Calculated properties

## reaction AsH₂I(g) + e⁻ → AsH₂(g) + I⁻(g)
PBE0-D3(BJ)//ωB97X-D3(BJ) results
remark: not checked against measurements
thermodynamic energy threshold E_thr at 0 K: -0.86 eV

## CF₃⁺ + CF₃CFC(O)CF₂CF₃ + 2e⁻ fragmentation channel of gas-phase C₆F₁₂O under electron impact, parent molecule: perfluoro(2-methyl-3-pentanone)
PBE0-D3(BJ)//ωB97X-D3(BJ) results
thermodynamic energy threshold E_thr at 0 K: 12.14 eV

## electron-induced loss of a singly charged iodine cation from gas-phase ScI₂(OH) leaving neutral ScI(OH) and 2 free electrons
PBE0-D3(BJ)//ωB97X-D3(BJ) results
remark: not checked against measurements; includes a large, rough spin-orbit shift
thermodynamic energy threshold E_thr at 0 K: 14.12 eV

## the gas-phase dissociative ionization e⁻ + SnFI2 → SnI2⁺ (rearranged) + F + 2 e⁻
ωB97M-V//ωB97X-D3(BJ) results
remark: not checked against measurements
thermodynamic energy threshold E_thr at 0 K: 11.93 eV

## gas-phase dissociative ionization e⁻ + Ga(CH2tBu)Cl2 → Ga(CH2tBu)Cl + Cl⁺ + 2 e⁻
ωB97M-V//ωB97X-D3(BJ) results
remark: not checked against measurements
thermodynamic energy threshold E_thr at 0 K: 17.36 eV

## gas-phase ion-pair formation e⁻ + Cu(acac) → Cu⁺ + acac⁻ + e⁻, acac: acetylacetonato
r2SCAN-D4//ωB97X-D3(BJ) results
remark: not checked against measurements
thermodynamic energy threshold E_thr at 0 K: 9.04 eV

## gas-phase dissociative electron attachment e⁻ + RhCp(CO) → RhCp⁻ + CO
r2SCAN-D4//ωB97X-D3(BJ) results
remark: not checked against measurements; a ground state's spin is unsure
thermodynamic energy threshold E_thr at 0 K: 1.54 eV

## gas-phase dissociative electron attachment e⁻ + iPr-fmd → (CH3)2CHNCNCH(CH3)2⁻ + H, parent molecule: the neutral radical of the N,N'-diisopropylformamidinato ligand
CCSD(T)//ωB97X-D3(BJ) results
remark: not checked against measurements
thermodynamic energy threshold E_thr at 0 K: 1.84 eV

## gas-phase dissociative ionization e⁻ + InMe3(NCMe) → InMe3⁺ + MeCN + 2 e⁻, NCMe: acetonitrile
B2GP-PLYP-D3(BJ)//ωB97X-D3(BJ) results
remark: not checked against measurements
thermodynamic energy threshold E_thr at 0 K: 8.43 eV

## the gas-phase dissociative ionization e⁻ + InCl2(NSi2H6) → InCl2 + NSi2H6⁺ (rearranged) + 2 e⁻
PBE0-D3(BJ)//ωB97X-D3(BJ) results
remark: not checked against measurements
thermodynamic energy threshold E_thr at 0 K: 8.91 eV

## polar dissociation of an isolated IrO₂F₂ molecule to IrO₂F⁺ and F⁻ by electron impact
ωB97M-V//ωB97X-D3(BJ) results
remark: not checked against measurements
thermodynamic energy threshold E_thr at 0 K: 9.69 eV

## gas-phase dissociative ionization e⁻ + Al(nPr)Cl2 → AlCl2 + nPr⁺ (rearranged) + 2 e⁻
B2GP-PLYP-D3(BJ)//ωB97X-D3(BJ) results
remark: not checked against measurements
thermodynamic energy threshold E_thr at 0 K: 10.50 eV